Calculated properties

Zn4SSe2Te (Cm) was studied in r²SCAN, where its hole eff. mass (directional harmonic avg.) equals 0.304 mₑ.